First-principles data

triclinic C10H24Br6Ga2P2 (P-1, no. 2) by r2SCAN + SOC → E_g (r2SCAN+SOC) 4.55 eV